DFT-r2SCAN predicts that TiPt2Cd in Pmmn, orthorhombic has a total magnetic moment per atom of 0.00 μB/atom.
DFT-r2SCAN predicts that a MoPt2-type WPt2(110) slab has an E_surf of 2.21 J/m^2.
DFT-r2SCAN gives an Ac3AsS3(02-21) slab in R3c, rhombohedral (remark: may be polar) an E_surf of 0.80 J/m^2.
DFT-r2SCAN gives Cu2B2O3I2 in P321 a calculated minimum direct band gap of 2.42 eV.
DFT-PBEsol gives Pb4PtIr3O14 in R-3m, rhombohedral a total magnetic moment per atom of 0.00 μB/atom.
DFT-r2SCAN predicts that a Co4Ga3Sn(110) slab in Im-3m, cubic has a ΔE_ads of undissociated H2 at the r²SCAN level of -0.40 eV.
r2SCAN+rVV10 predicts that Sc2Se2S in Fddd, orthorhombic has a compression modulus of 58 GPa.
DFT-r2SCAN gives NaGdZn6V16O48 in C2, monoclinic (remark: the magnetic order is undecided) a maximum local magnetic moment of 6.83 Bohr magnetons, a magnetization of 0.10 T and an energy by which FM order is favored over the best competing order of 0.0 meV per magnetic atom.
r2SCAN+rVV10 predicts that AgPa3O8 in P-3m1, trigonal has an enthalpy of formation of -3.36 eV/atom.
r2SCAN+U gives Ba5V3O13 in P-3 a calculated minimum direct band gap of 2.33 eV.
r2SCAN+rVV10 gives an Ag2HgGeTe4(110) slab in Pmn21, orthorhombic an ionisation energy of 4.96 eV.
DFT-r2SCAN gives the (021) surface of Hf5Ge4 in Pnma a work function of 4.06 eV.
DFT-r2SCAN gives Zr2Co3Si in R-3m, rhombohedral a mean energy for a set of vacant lattice sites of 1.92 eV.
r2SCAN+rVV10 gives KGe4Nb16Te16 in P4/m, tetragonal a shear modulus μ of 12 GPa and a Young's modulus of elasticity of 32 GPa.
DFT-r2SCAN gives Sb4Si3O12 in I-43d, cubic an enthalpy of formation of -2.17 eV/atom.
r2SCAN+rVV10 predicts that CsTi2OTe2 in P4/mmm, tetragonal has a volume of 25.2 A^3/atom.